Computed values

* CaB$_2$C$_6$ (010) surface in Fmm2, no. 42: DFT-r2SCAN adsorption energy of whole H2 in r2SCAN -0.23 eV
* Sr3Zn2Bi4 in C2/m, (10-1) surface: DFT-r2SCAN adsorption energy of whole H2 in r2SCAN -0.12 eV
* Fe$_{21}$Mn$_2$B$_6$ (111) surface in Fm-3m, no. 225: DFT-r2SCAN adsorption energy of whole H2 in r2SCAN -0.34 eV
* Sc6CN2 in C2/m, (100) surface: DFT-r2SCAN adsorption energy of whole H2 in r2SCAN -0.10 eV
* MgHfO$_3$ (magnesium hafnate) in R-3, no. 148, (11-20) facet: DFT-r2SCAN adsorption energy of whole H2 in r2SCAN -0.17 eV
* AlZr$_2$Ge (010) surface in P2$_1$/m, no. 11: DFT-r2SCAN adsorption energy of whole H2 in r2SCAN -0.40 eV
* ZnCoSc$_2$ (001) surface in P4/mmm, no. 123: DFT-r2SCAN adsorption energy of whole H2 in r2SCAN -0.12 eV
* MgGa2SnAs4 in I-4, (100) surface: DFT-r2SCAN adsorption energy of whole H2 in r2SCAN -0.10 eV
* ZnMg$_3$Te$_4$ (102) surface in I-42m, no. 121: DFT-r2SCAN adsorption energy of whole H2 in r2SCAN -0.10 eV
* rhombohedral cadmium titanium oxide (01-12) surface: DFT-r2SCAN adsorption energy of whole H2 in r2SCAN -0.14 eV
* Ti$_2$PbO$_6$ (10-1) surface in C2/m, no. 12: DFT-r2SCAN adsorption energy of whole H2 in r2SCAN -0.08 eV
* SrCa2Ti2O7 in Cmc21, (100) surface: DFT-r2SCAN adsorption energy of whole H2 in r2SCAN -0.11 eV
* La2GeS in I41/amd, (100) surface: DFT-r2SCAN adsorption energy of whole H2 in r2SCAN -0.14 eV
* Cu$_2$MgSnSe$_4$ (copper magnesium tin selenide) in I-4, no. 82, (110) facet: DFT-r2SCAN adsorption energy of whole H2 in r2SCAN -0.07 eV
* ZnCd$_3$S$_4$ (010) surface in Pmn2$_1$, no. 31: DFT-r2SCAN adsorption energy of whole H2 in r2SCAN -0.08 eV
* Fe$_2$TaB$_2$ (112) surface in I4/mmm, no. 139: DFT-r2SCAN adsorption energy of whole H2 in r2SCAN -0.43 eV
* In$_3$ZnCa$_4$ (110) surface in P4/mmm, no. 123: DFT-r2SCAN adsorption energy of whole H2 in r2SCAN -0.06 eV
* Bi4O7 in P-1, (110) surface: DFT-r2SCAN adsorption energy of whole H2 in r2SCAN -0.07 eV
* Zr$_3$ON (131) surface in C2/m, no. 12: DFT-r2SCAN adsorption energy of whole H2 in r2SCAN -0.42 eV
* Ag$_2$Mg$_3$La (30-31) surface in P6/mmm, no. 191: DFT-r2SCAN adsorption energy of whole H2 in r2SCAN -0.17 eV
* Bi$_6$O$_8$S (01-12) surface in R-3, no. 148: DFT-r2SCAN adsorption energy of whole H2 in r2SCAN -0.05 eV
* Tm₂SnTe in I4₁/amd, (001) surface plane: DFT-r2SCAN adsorption energy of whole H2 in r2SCAN -0.25 eV
* PbCu₂SiS₄ in P3₂21, (0001) surface plane: DFT-r2SCAN adsorption energy of whole H2 in r2SCAN -0.18 eV
* Bi$_4$ZnLa$_2$ (112) surface in P-4m2, no. 115: DFT-r2SCAN adsorption energy of whole H2 in r2SCAN -0.15 eV
* chalcopyrite AgInSe2 in I-42d, (102) surface: DFT-r2SCAN adsorption energy of whole H2 in r2SCAN -0.05 eV
* W$_5$Nb$_3$ (110) surface in Im-3m, no. 229: DFT-r2SCAN adsorption energy of whole H2 in r2SCAN -0.35 eV
* HoTaO$_4$ (holmium tantalate) in P2/c, no. 13, (010) facet: DFT-r2SCAN adsorption energy of whole H2 in r2SCAN -0.12 eV
* ZnCu$_2$SiTeS$_3$ (010) surface in Cm, no. 8: DFT-r2SCAN adsorption energy of whole H2 in r2SCAN -0.09 eV
* Y2Rh3Ge in R-3m, (01-12) surface: DFT-r2SCAN adsorption energy of whole H2 in r2SCAN -0.20 eV
* Zn$_2$Zr$_4$O (111) surface in Fd-3m, no. 227: DFT-r2SCAN adsorption energy of whole H2 in r2SCAN -0.49 eV
* IrO$_2$ (iridium dioxide) in Pa-3, no. 205, (111) facet: DFT-r2SCAN adsorption energy of whole H2 in r2SCAN -0.80 eV
* ZnMgSe$_2$ (11-20) surface in R3m, no. 160: DFT-r2SCAN adsorption energy of whole H2 in r2SCAN -0.14 eV